First-principles data

TPSS gives HfSn3O8 [P2] (remark: doubtful: it includes the strain energy of another functional's geometry) an energy of mixing from SnO2 and HfO2 in the Pbcn structure of 8.948 meV/atom. PBEsol gives HfSnO4 [Pnc2] an energy of mixing from SnO2 and HfO2 in the Pbcn structure of 14.47 meV/atom.